Computed values

Calculations on dichlorobis(cyclopentadienyl)hafnium adsorbed on a full inhibitor layer of aniline (bound by aniline → C6H6N* + ½ H2; 1.9 per nm²) on bare Ru(0001) slab (A = 1.57 nm² per cell) with r2SCAN+rVV10 yield a shortest distance from the molecule's Cl to the surface's Ru of 2.76 Å, a height of the precursor's Hf above the undisturbed layer's top heavy atom of 2.7 Å and a net Bader charge of the adsorbed molecule of -0.05 e.